Within r2SCAN, Pt4NiAl2Ru3 intermetallic (Amm2) (in the Pt4NiAl2Co3 lattice) is found to have a theoretical band gap of 0.00 eV.

Within r2SCAN+SOC, Pb2FeTaO6 (P4/mmm) (-2.4% biaxial strain in the (110) plane) (remark: not the ground state) is found to have a theoretical band gap of 0.00 eV.